Computed values

- tetragonal SrCu₂O₂ in I4₁/amd, tetragonal: DFT-r2SCAN electron-phonon coupling λ with 0.05 electrons per atom in r2SCAN 1.25, logarithmic mean energy of the phonons that couple with 0.05 electrons per atom in r2SCAN 5.7 meV, superconducting temperature by anisotropic theory with 0.05 electrons per atom in r2SCAN 6.4 K, superconducting temperature with 0.05 electrons per atom in r2SCAN 5.9 K
- rhombohedral Y₉AlGe₃S₂₁ in R3, rhombohedral: r2SCAN, for one domain at 0 K size of the longitudinal piezoelectric coefficient d along c 55.1 pC/N
- In5P3Te3 in Pc, temperature: 300: Boltzmann equation in the hybrid HSE06 mean lattice thermal conductivity at 300 K by the Boltzmann equation in HSE06 3.13 W/(m K), lattice thermal conductivity in HSE06 at 300 K in the worst direction 1.95 W/(m K), ratio of the best direction's lattice thermal conductivity to the worst's at 300 K by the Boltzmann equation in HSE06 2.04, mean width of the phonons, as a share of their frequency, at 300 K by the Boltzmann equation in HSE06 0.79 %, share of the lattice thermal conductivity that is tunnelling between modes at 300 K by the Boltzmann equation in HSE06 2.39 %
- cubic MoZn₃ in Pm3̄m, cubic: DFT-r2SCAN bulk modulus 154 GPa
- monoclinic Ca₈Ga₈O₁₉ in Cm, monoclinic: DFT-r2SCAN volume 12 Å³ per atom
- orthorhombic Hf₂Ag₂Au in Cmcm, orthorhombic: r2SCAN, with independent particles film's extinction coefficient k at 365 nm 2.29, film's refractive index n at 365 nm 2.20
- Ba3Ge2B6O16 in P-1: DFT-HSE06 calculated least direct gap 6.40 eV, calculated band gap with spin-orbit coupling 6.30 eV
- rhombohedral SrSnO₃ in R3̄, rhombohedral: DFT-r2SCAN density 5.74 g/cm³, energy above competing phases 64 meV/atom, cohesive energy 5.13 eV/atom [experiment: SrSnO3 (orthorhombic, Pnma): density 6.56 g/cm³ (powder, X-ray density)]
- rhombohedral V₆Mo(325̄1) in R3̄, rhombohedral: DFT-r2SCAN surface energy 3.0 J/m²
- tetragonal Hf₃Si₂ in P4/mbm, tetragonal: DFT-r2SCAN width of the hyperbolic range of photon energy 0.00 eV, chroma C* 4, lightness L* 75, redness a* 0.00, yellowness b* 4, least plasma energy over polarisations 3.32 eV
- monoclinic SnSiO₃ in P2/c, monoclinic: r2SCAN+rVV10 density 4.46 g/cm³, energy above competing phases 39 meV/atom, cohesive energy 5.75 eV/atom
- tetragonal CaPr₂(001) in I4/mmm, tetragonal: DFT-r2SCAN surface energy 0.6 J/m²